DFT results

ordered Zr₀.₅Ti₀.₅N (#5), under biaxial strain of -4.5% in the (010) plane / GGA-PBEsol / volume: 10.0 Å³/atom